compound & symmetry & case & functional & energy relative to the unstrained cell [meV/atom] & uniaxial stress, positive in tension [GPa] \\
\hline
trigonal ordered Cd$_{0.5}$Zn$_{0.5}$S$_{0.5}$Se$_{0.5}$ & No. 156 & +2.4% strain applied along the [0001] axis & PET-OMAD-S (machine-learned potential) & 3.770 & 2.194 \\